First-principles data

| Formula | Space group | Functional | Result |
|---|---|---|---|
| FeSb$_3$(PO$_4$)$_6$ | R3 | r2SCAN+U | n(Fe 3d) per atom summed over filled states 5.5; occupied Fe 3d band centre relative to the VBM -5.32 eV; n(Sb 5s) per atom summed over filled states 0.6; occupied Sb 5s band centre relative to the VBM -10.45 eV; n(Sb 5p) per atom summed over filled states 1.1; occupied Sb 5p band centre relative to the VBM -7.06 eV |
| C$_2$H$_8$Ag$_2$ClN$_5$O$_3$S$_2$ | P-1 | r2SCAN+rVV10 | n(Ag 4d) per atom summed over filled states 9.9; occupied Ag 4d band centre relative to the VBM -2.62 eV; n(C 2p) per atom summed over filled states 1.9; occupied C 2p band centre relative to the VBM -6.60 eV; n(O 2p) per atom summed over filled states 4.5; occupied O 2p band centre relative to the VBM -4.20 eV |
| LaGdO$_2$Br$_2$ | P4mm | r2SCAN+rVV10 | n(La 5d) per atom summed over filled states 1.2; occupied La 5d band centre relative to the VBM -2.25 eV; n(La 4f) per atom summed over filled states 0.2; occupied La 4f band centre relative to the VBM -1.27 eV; n(Gd 5d) per atom summed over filled states 1.2; occupied Gd 5d band centre relative to the VBM -2.16 eV |
| CaPd$_3$Au$_2$ | P6/mmm | r2SCAN | n(Pd 4d) per atom summed over filled states 9.4; occupied Pd 4d band centre relative to E$_F$ -2.31 eV; n(Au 5d) per atom summed over filled states 9.8; occupied Au 5d band centre relative to E$_F$ -4.28 eV |
| Bi3GaSe6 | Cmc21 | r2SCAN+rVV10 | n(Bi 6s) per atom summed over filled states 2.0; occupied Bi 6s band centre relative to the VBM -10.13 eV; n(Bi 6p) per atom summed over filled states 2.3; n(Ga 4s) per atom summed over filled states 1.0; occupied Ga 4s band centre relative to the VBM -7.25 eV; n(Ga 4p) per atom summed over filled states 1.8 |
| UNi$_4$Zn | F-43m | r2SCAN | n(U 6d) per atom summed over filled states 3.7; occupied U 6d band centre relative to E$_F$ -3.40 eV; n(U 5f) per atom summed over filled states 3.0; occupied U 5f band centre relative to E$_F$ -1.07 eV; n(Ni 3d) per atom summed over filled states 8.8; occupied Ni 3d band centre relative to E$_F$ -2.15 eV |
| VS$_4$At | P-1 | r2SCAN+rVV10 | n(V 3d) per atom summed over filled states 3.9; occupied V 3d band centre relative to E$_F$ -2.22 eV; n(S 3p) per atom summed over filled states 4.2; occupied S 3p band centre relative to E$_F$ -3.82 eV; n(At 6p) per atom summed over filled states 5.0; occupied At 6p band centre relative to E$_F$ -2.11 eV |
| Mg5Pt6Sb | Immm | r2SCAN | n(Pt 5d) per atom summed over filled states 9.3; occupied Pt 5d band centre relative to E$_F$ -3.63 eV; n(Sb 5s) per atom summed over filled states 1.7; occupied Sb 5s band centre relative to E$_F$ -10.60 eV; n(Sb 5p) per atom summed over filled states 3.7; occupied Sb 5p band centre relative to E$_F$ -5.12 eV |